First-principles data

At the r²SCAN level, B-for-Si substitution at the (111) twin boundary of MnP-structure NiSi (0.88 solute atoms per nm²) shows a minimum B-Si internuclear distance of 2.04 Å, a minimum B-Ni internuclear distance of 2.06 Å and a segregation-induced normal expansion of the grain boundary, relative to the undecorated boundary of -0.07 Å.